Computed values

compound, symmetry, method, result
orthorhombic V3Cr3Ga2, "Pmm2, orthorhombic", DFT-r2SCAN, Bader partial charge averaged over V sites 0.50 e; Bader partial charge averaged over Cr sites 0.14 e; Bader partial charge averaged over Ga sites -0.96 e
CaMoO3(SeO3), P-1, DFT-r2SCAN, Bader partial charge averaged over Ca sites 1.67 e; Bader partial charge averaged over Mo sites 2.83 e; Bader partial charge averaged over Se sites 2.11 e; Bader partial charge averaged over O sites -1.10 e
tetragonal MgPdAs, "P4/nmm, tetragonal", DFT-r2SCAN, Bader partial charge averaged over Mg sites 1.62 e; Bader partial charge averaged over Pd sites -0.59 e; Bader partial charge averaged over As sites -1.03 e
monoclinic CaMg3In9, "C2/m, monoclinic", DFT-r2SCAN, Bader partial charge averaged over Ca sites 1.40 e; Bader partial charge averaged over Mg sites 1.45 e; Bader partial charge averaged over In sites -0.64 e
triclinic C4H14Br4N2Pb, "P-1, triclinic", r2SCAN+rVV10, Bader partial charge averaged over N sites -1.13 e; Bader partial charge averaged over H sites 0.23 e; Bader partial charge averaged over Pb sites 1.19 e; Bader partial charge averaged over C sites 0.14 e; Bader partial charge averaged over Br sites -0.68 e
orthorhombic SbAsSe3, "Pnma, orthorhombic", r2SCAN+rVV10, Bader partial charge averaged over Sb sites 0.98 e; Bader partial charge averaged over As sites 0.64 e; Bader partial charge averaged over Se sites -0.54 e
Hf7ZrO16, I-4m2, DFT-r2SCAN, Bader partial charge averaged over Hf sites 2.74 e; Bader partial charge averaged over Zr sites 2.70 e; Bader partial charge averaged over O sites -1.37 e
Rb3AuGe4, Pmmn, DFT-r2SCAN, Bader partial charge averaged over Rb sites 0.77 e; Bader partial charge averaged over Au sites -0.75 e; Bader partial charge averaged over Ge sites -0.39 e
orthorhombic Gd3MgPdCd2Ga2, "Amm2, orthorhombic", DFT-r2SCAN, Bader partial charge averaged over Gd sites 1.42 e; Bader partial charge averaged over Mg sites 1.42 e; Bader partial charge averaged over Pd sites -1.63 e; Bader partial charge averaged over Cd sites -0.42 e; Bader partial charge averaged over Ga sites -1.60 e
monoclinic Sr2CaLaSe4, "P2/m, monoclinic", r2SCAN+rVV10, Bader partial charge averaged over Sr sites 1.45 e; Bader partial charge averaged over Ca sites 1.48 e; Bader partial charge averaged over La sites 1.68 e; Bader partial charge averaged over Se sites -1.51 e
tetragonal Ba7AgBi2O2, "I4/mmm, tetragonal", r2SCAN+rVV10, Bader partial charge averaged over Ba sites 1.22 e; Bader partial charge averaged over Ag sites -1.87 e; Bader partial charge averaged over Bi sites -1.86 e; Bader partial charge averaged over O sites -1.49 e
hexagonal LaMgNi, "P-62m, hexagonal", DFT-r2SCAN, Bader partial charge averaged over La sites 1.09 e; Bader partial charge averaged over Mg sites 1.20 e; Bader partial charge averaged over Ni sites -2.29 e
tetragonal LaMnAgGe2, "I-4m2, tetragonal", DFT-r2SCAN, Bader partial charge averaged over La sites 1.52 e; Bader partial charge averaged over Mn sites 0.58 e; Bader partial charge averaged over Ag sites -0.43 e; Bader partial charge averaged over Ge sites -0.83 e
Rb3AuBr6, Immm, r2SCAN+rVV10, Bader partial charge averaged over Rb sites 0.85 e; Bader partial charge averaged over Au sites 0.44 e; Bader partial charge averaged over Br sites -0.50 e
orthorhombic yttrium molybdate, "Pbcn, orthorhombic", DFT-r2SCAN, Bader partial charge averaged over Y sites 2.36 e; Bader partial charge averaged over Mo sites 2.77 e; Bader partial charge averaged over O sites -1.09 e
tetragonal Mg2Rh2P, "P4/mbm, tetragonal", DFT-r2SCAN, Bader partial charge averaged over Mg sites 1.58 e; Bader partial charge averaged over Rh sites -1.33 e; Bader partial charge averaged over P sites -0.49 e
orthorhombic BaPtBi2, "Cmmm, orthorhombic", r2SCAN+rVV10, Bader partial charge averaged over Ba sites 1.27 e; Bader partial charge averaged over Pt sites -0.99 e; Bader partial charge averaged over Bi sites -0.14 e
Rb5AuF8, I-4, DFT-r2SCAN, Bader partial charge averaged over Rb sites 0.89 e; Bader partial charge averaged over Au sites 1.51 e; Bader partial charge averaged over F sites -0.75 e
tetragonal Y2Ru5GeB2, "P4/mbm, tetragonal", DFT-r2SCAN, Bader partial charge averaged over Y sites 1.61 e; Bader partial charge averaged over Ru sites -0.48 e; Bader partial charge averaged over Ge sites -0.04 e; Bader partial charge averaged over B sites -0.40 e
orthorhombic La2Pd2Si, "Immm, orthorhombic", DFT-r2SCAN, Bader partial charge averaged over La sites 1.41 e; Bader partial charge averaged over Pd sites -0.99 e; Bader partial charge averaged over Si sites -0.83 e
monoclinic K2ZrSe2S, "C2/c, monoclinic", r2SCAN+rVV10, Bader partial charge averaged over K sites 0.82 e; Bader partial charge averaged over Zr sites 2.01 e; Bader partial charge averaged over Se sites -1.22 e; Bader partial charge averaged over S sites -1.21 e
tetragonal Sr2MnRh3As4, "P-4m2, tetragonal", DFT-r2SCAN, Bader partial charge averaged over Sr sites 1.40 e; Bader partial charge averaged over Mn sites 0.77 e; Bader partial charge averaged over Rh sites -0.50 e; Bader partial charge averaged over As sites -0.51 e
monoclinic CsLiBaP2O7, "P21/c, monoclinic", DFT-r2SCAN, Bader partial charge averaged over Cs sites 0.91 e; Bader partial charge averaged over Li sites 0.91 e; Bader partial charge averaged over Ba sites 1.67 e; Bader partial charge averaged over P sites 3.85 e; Bader partial charge averaged over O sites -1.60 e
cubic MgSi23, "Pm-3n, cubic", DFT-r2SCAN, Bader partial charge averaged over Mg sites 1.23 e; Bader partial charge averaged over Si sites -0.05 e
Li2NpCl6, P42/mnm, r2SCAN+U, Bader partial charge averaged over Li sites 0.92 e; Bader partial charge averaged over Np sites 2.38 e; Bader partial charge averaged over Cl sites -0.70 e
orthorhombic LaMgSi, "Pnma, orthorhombic", DFT-r2SCAN, Bader partial charge averaged over La sites 1.24 e; Bader partial charge averaged over Mg sites 1.38 e; Bader partial charge averaged over Si sites -2.62 e
monoclinic dicesium potassium ferricyanide, "P21/c, monoclinic", DFT-r2SCAN, Bader partial charge averaged over Cs sites 0.91 e; Bader partial charge averaged over K sites 0.89 e; Bader partial charge averaged over Fe sites 1.22 e; Bader partial charge averaged over C sites 0.81 e; Bader partial charge averaged over N sites -1.47 e
monoclinic Tl2Sn3Cl8, "C2/m, monoclinic", r2SCAN+rVV10, Bader partial charge averaged over Tl sites 0.77 e; Bader partial charge averaged over Sn sites 1.31 e; Bader partial charge averaged over Cl sites -0.69 e
orthorhombic NaMgBr2Cl, "Cmcm, orthorhombic", DFT-r2SCAN, Bader partial charge averaged over Na sites 0.90 e; Bader partial charge averaged over Mg sites 1.73 e; Bader partial charge averaged over Br sites -0.86 e; Bader partial charge averaged over Cl sites -0.89 e
NaBaNpBr6, P-31c, r2SCAN+U, Bader partial charge averaged over Na sites 0.88 e; Bader partial charge averaged over Ba sites 1.61 e; Bader partial charge averaged over Np sites 2.01 e; Bader partial charge averaged over Br sites -0.75 e
rhombohedral Y8P3NSe4, "R-3m, rhombohedral", DFT-r2SCAN, Bader partial charge averaged over Y sites 1.78 e; Bader partial charge averaged over P sites -2.07 e; Bader partial charge averaged over N sites -2.07 e; Bader partial charge averaged over Se sites -1.50 e
Eu3SbO6, R-3, DFT-r2SCAN, Bader partial charge averaged over Eu sites 1.77 e; Bader partial charge averaged over Sb sites 3.00 e; Bader partial charge averaged over O sites -1.38 e